Calculated properties

formula	space group	functional	remark	result
Cu2OSe	I-42d, tetragonal	HSE06	-	formation energy -0.10 eV per atom
Cs2Na2OIBr	I4mm, tetragonal	r2SCAN	-	formation energy -1.60 eV per atom
L21 MnCo2Al	-	TPSS	doubtful: the average over energy may be far from the value at the Fermi level itself, and can even change the other way	density of states within about 0.2 eV of the Fermi level 0.506 states/eV per atom
TiPtCoAl	F-43m, cubic	HSE06	not the ground state	lowest optical phonon at the zone centre (negative if imaginary) 167.6 cm⁻¹